crystal, space group, system, theory, remark, formation energy E_f [eV]
RuYKH6, No. 216, "neutral Y on the Ru site (Y_Ru), pure-element reservoirs, 72-atom supercell", HSE, -, 3.02
BiPt2Se3, No. 166, "neutral Pt monovacancy (V_Pt) (6-fold site), pure-element reservoirs, 48-atom supercell", MACE-MPA-0 (machine-learned potential), doubtful: it includes the strain energy of another functional's geometry, 1.47